At the DFT (r2SCAN) level, the (010) surface of Cs4RhO4 (space group C2/m) (13.2 Å film) shows an EA of 2.67 eV.
At the hybrid DFT (HSE06) level, a (001) slab of ZnSi2O5 (space group Cmcm) (4.9 Å film) shows an EA of 3.77 eV.